{"compound": "RuW8", "space_group": "I4/mmm, #139", "system": "Ru-99 Mossbauer data", "method": "r2SCAN", "Ru Mössbauer shift δ (w.r.t. Ru metal) [mm/s]": -0.07, "quadrupolar coupling constant at the Ru nucleus [mm/s]": 0.52, "EFG tensor eigenvalue V_zz for Ru [×10²¹ V/m²]": 6.69, "Ru-site field-gradient asymmetry parameter": 0.00}
{"compound": "In3Ag4Mg2", "space_group": "R-3m, #166", "method": "r2SCAN", "minimum silver–indium bond distance d_min [Å]": 2.78, "minimum magnesium–silver bond distance d_min [Å]": 2.84}
{"compound": "Sc3ZrNi2", "space_group": "Pmc21", "method": "r2SCAN", "plasma frequency ω_p [eV]": 2.39, "root-mean-square Fermi velocity [×10⁵ m/s]": 2.05, "product of resistivity and mean free path [×10⁻¹⁶ Ω m²]": 19.1, "smallest principal plasma frequency [eV]": 2.13, "largest principal plasma frequency [eV]": 2.80, "ρ_0λ along the best axis [×10⁻¹⁶ Ω m²]": 13.6}
{"compound": "C18H42N4O4", "space_group": "P-1", "method": "r2SCAN+rVV10 shifted to the HSE06 gap", "long-wavelength refractive index": 1.59, "high-frequency relative permittivity": 2.53, "refractive index n (λ = 589 nm)": 1.60, "birefringence in the long-wavelength limit": 0.058, "Δn at 589 nm": 0.061, "reciprocal dispersive power": 65}
{"compound": "Sn3Pd2IrSc3", "space_group": "P-62m, #189", "method": "r2SCAN", "Re ε_r at 633 nm wavelength": 15, "dielectric loss factor ε″ at 633 nm wavelength": 27}
{"compound": "Sc12Co6Sb", "space_group": "Im-3", "method": "r2SCAN", "plasma frequency ω_p [eV]": 1.48, "root-mean-square Fermi velocity [×10⁵ m/s]": 1.82, "product of resistivity and mean free path [×10⁻¹⁶ Ω m²]": 45.0, "current spin polarisation P [%]": 64}
{"compound": "Mn3Al9Si", "space_group": "P63/mmc", "method": "r2SCAN+SOC", "magnetocrystalline anisotropy K [MJ/m³]": -0.19, "magnetocrystalline anisotropy (MCA) [meV per magnetic atom]": -0.075, "total spin magnetisation (μ₀M_spin) [T]": 0.33}
{"compound": "IrNdP", "space_group": "I4_1md, #109", "method": "r2SCAN", "N(E_F) with SOC [per eV per atom]": 0.61}